First-principles data

When the (100) surface of C15 YIr2 (Fd-3m) (ending in Y over 2 Ir) is calculated with r²SCAN, the work function φ is 3.2 eV.
When the (011) surface of SrCuScTe2S (Cmcm) (ending in Cu over Te) is calculated with r²SCAN, the outward relaxation of surface Cu atoms relative to the slab center is -0.52 Å.